With DFT-PBEsol, we obtain for a substitutional Cu impurity at the Ag site in Zr2AgIn (P4/mmm) (1 of 8 replaced) a substitution energy of 0.12 eV. With AM05, we obtain for a substitutional Rh impurity at the Al site in delafossite CuAlO2 (R-3m) (1 of 7 replaced) (remark: doubtful: it includes the strain energy of another functional's geometry) a substitution energy of 5.61 eV. With DFT-HSE06, we obtain for a substitutional Zn impurity at the Ga site (site 1 of 4) in Ga2AlNP2 (Cm) (1 of 12 replaced) (remark: doubtful: it includes the strain energy of another functional's geometry) a substitution energy of 0.92 eV. Calculations on a substitutional Cd impurity at the Cu site in LiLa2CuO2S2 (P-4m2) (1 of 4 replaced) with DFT-HSE06 (remark: doubtful: it includes the strain energy of another functional's geometry) yield a substitution energy of 2.10 eV. With DFT-HSE06, we obtain for a substitutional W impurity at the La site in rhombohedral LaAlO3 (1 of 8 replaced) (remark: doubtful: it includes the strain energy of another functional's geometry) a substitution energy of 9.06 eV. With DFT-PBEsol, we obtain for a substitutional Ti impurity at the vanadium site in tetragonal spinel MnV2O4 (I41/amd) (1 of 8 replaced) (remark: not the ground state) a substitution energy of -1.94 eV. Calculations on a substitutional Pd impurity at the Ir site in VIrAl2 (Fm-3m) (1 of 8 replaced) with DFT-PBEsol yield a substitution energy of 0.30 eV. With DFT-r2SCAN, we obtain for P substituting for Se (site 2 of 3) in Cd8SSe3Te4 (P3m1) (1 in 9) a substitution energy of 2.09 eV. With N12, we obtain for a substitutional Ag impurity at the Cu site in AuCu3 (P63/mmc) (1 of 18 replaced) (remark: doubtful: it includes the strain energy of another functional's geometry) a substitution energy of 0.29 eV. Calculations on a substitutional Pt impurity at the Sn site in Ca2SnO4 (Pbam) (1 of 4 replaced) with DFT-PBEsol yield a substitution energy of 3.51 eV. Calculations on a substitutional F impurity at the H site in a sheet of LuHCl (1 of 8 replaced) with r2SCAN+rVV10 yield a substitution energy of -3.90 eV. With mBEEF, we obtain for a substitutional Al impurity at the Ge site in Sc2GeTe4 (C2/m) (1 of 5 replaced) (remark: doubtful: it includes the strain energy of another functional's geometry) a substitution energy of -0.16 eV.